Compound & Space group & Case & Method & Remark & Result \\
\hline
NaAlPH & P63mc & at 10 GPa & r2SCAN & - & lowest zone-centre optic mode frequency (negative when imaginary) 118.9 cm⁻¹; average ε∞ 5.613; orientationally averaged refractive index in the long-wavelength limit 2.369; Δn (ne − no) -0.325 \\
NiZrO3 & R-3 & - & PET-OMat-S (machine-learned potential) & - & atomic volume 11.7 A^3/atom \\
Ta2NbAu6 & R-3m & - & RPA@r²SCAN & - & formation energy -0.08 eV atom⁻¹ \\
rhombohedral Cs2K2ZnBi2 & R-3m & - & DSH & - & theoretical bandgap energy 1.42 eV \\
LaTeBr & P4/nmm & - & GW (G₀W₀@HSE06) & - & theoretical minimum vertical band gap 1.395 eV \\
rhombohedral CdHg4S4Se & R3m & - & vdW-DF3-opt2 & doubtful: it includes the strain energy of another functional's geometry & formation energy -0.26 eV atom⁻¹ \\
orthorhombic K2TlPO4 & Imm2 & - & HSE06 & - & theoretical minimum vertical band gap 5.063 eV \\
tetragonal Ti3Zn2Si & P4/mmm & - & PBEsol & - & room-temperature resistivity 30.1 μΩ cm \\
monoclinic In2Ga2Se3Te & Cm & (100) biaxial strain, ε = +1% & HSE06+D3(BJ) & - & theoretical minimum vertical band gap 0.960 eV; energy relative to the unstrained structure 1.677 meV/atom; half-trace of the in-plane stress tensor (compression negative) 0.973 GPa \\
cubic Mg3NiO4 & Pm-3m & uniaxially strained by -1.5% along [110] & DD-RSH-CAM & - & theoretical bandgap energy 6.37 eV \\
monoclinic Sr2Ca2Mg2AsP3 & Cm & - & r²SCAN+D3(BJ) & - & formation energy -1.30 eV atom⁻¹ \\
orthorhombic scandium(III) selenide & Immm & - & LDA & - & energy per atom referenced to the R-3 structure 3.16 meV/atom \\
monoclinic Sc2Si2Se7 & C2/m & - & MACE-MPA-0 (machine-learned potential) & - & K0 43 GPa \\
SrAuSn2Si & I4mm & - & HSE12s & without LO-TO splitting & highest Γ-point phonon frequency 328 cm⁻¹ \\
monoclinic Y3Al2InN6 & C2/m & - & r²SCAN+D3(BJ)-ATM & without LO-TO splitting & highest Γ-point phonon frequency 693 cm⁻¹ \\
MgMoRh2 & P4/mmm & - & HSE12s & - & theoretical bandgap energy 0.00 eV \\
cubic Ti6PdAg & Pm-3 & - & PET-OMAD-S (machine-learned potential) & - & formation energy -0.19 eV atom⁻¹ \\
TiNiGe & Pnma & - & SOGGA & - & formation energy -0.78 eV atom⁻¹ \\
monoclinic BeZn3TeS3 & Cm & - & HSE06 & doubtful: it includes the strain energy of another functional's geometry & mixing enthalpy with respect to I-42m BeZn3Te4 and I-42m BeZn3S4 45.65 meV/atom \\
trigonal WMo2Se2Te4 & P3m1 & (0001) biaxial strain, ε = -2% & HISS & - & theoretical bandgap energy 1.14 eV \\
orthorhombic Li3TaSe2Te2 & Cmm2 & - & rVV10 & - & theoretical bandgap energy 2.00 eV \\
trigonal Co2Al2Ge & P-3m1 & - & MACE-MPA-0 (machine-learned potential) & without LO-TO splitting & highest Γ-point phonon frequency 331 cm⁻¹ \\
monoclinic Zn3PI3 & Pm & uniaxially strained by -3.6% along [100] & r²SCAN+D4 & without LO-TO splitting & highest Γ-point phonon frequency 390 cm⁻¹ \\
ScIn2N3 & Imm2 & - & LDA & doubtful: it includes the strain energy of another functional's geometry & formation energy -0.73 eV atom⁻¹ \\